Calculated properties

compound	space group	system	method	remark	highest phonon wavenumber at q = 0 (without LO–TO splitting) [cm-1]
NpIr2Si2	P4/nmm	+0.75% uniaxial strain along [001]	PET-OMat-S (machine-learned potential)	not the ground state; without LO-TO splitting	431